Simulation summary

At the r2SCAN+rVV10 level, MgSnS₃ (R-3) shows a hole mass (harmonic mean over directions) of 0.801 m_e.
According to vdW-DF2, Hf₂SnGeO₈ (I-4m2) (remark: doubtful) has a hole mass (harmonic mean over directions) of 1.629 m_e.
At the r2SCAN+rVV10 level, Pb₂ZrTiN₄ (P4mm) shows a hole mass (harmonic mean over directions) of 0.313 m_e.
At the TASK level, Ga₂B₂P₃Sb (R3m) (+1.5% biaxial strain in the (0001) plane) shows a hole mass (harmonic mean over directions) of 0.213 m_e.
At the LDA level, CSe₂ (Pa-3) (at 0.5 GPa) shows a hole mass (harmonic mean over directions) of 0.790 m_e.
At the LAK level, Y₂ScGaN₄ (C2/m) shows a hole mass (harmonic mean over directions) of 0.567 m_e.
At the mTASK level, BaZn₂Si₂O₇ (Cmcm) shows a hole mass (harmonic mean over directions) of 2.479 m_e.
At the rVV10 level, NbS2H (R3m) shows a hole mass (harmonic mean over directions) of 1.086 m_e.
According to r2SCAN+D3(BJ), C₂₂H₂₄S₂ (P-1) (at 2 GPa) (remark: doubtful) has a hole mass (harmonic mean over directions) of 1.971 m_e.
At the PBEsol level, SbGaCl₆ (C2) shows a hole mass (harmonic mean over directions) of 2.640 m_e.
At the r2SCAN+D3(BJ) level, W₂MoSe₆ (P-6m2) (-0.75% biaxial strain in the (0001) plane) shows a hole mass (harmonic mean over directions) of 0.957 m_e, an energy relative to the unstrained cell of 1.827 meV/atom and a mean in-plane stress, positive in tension of -1.774 GPa.
According to rVV10, C₁₂H₁₀Cl₂ZnN₂O₄ (P-1) (+3% uniaxial strain along [100], other dimensions held) (remark: doubtful) has a hole mass (harmonic mean over directions) of 1.807 m_e.